Calculated properties

Formula	Symmetry	Functional	Density of states N(E) averaged over approximately EF ± 0.2 eV [states/eV per atom]	Shear modulus (VRH average) [GPa]	Modulus of elasticity (Hill average) [GPa]	Polycrystalline Poisson's ratio ν (Hill average)	Polycrystalline longitudinal elastic wave velocity vl [km s⁻¹]	Transverse sound velocity vt of the polycrystalline aggregate [km s⁻¹]
IrRu4Ni3	P2/m	HSE06	0.811	162.4	413.2	0.272	6.354	3.554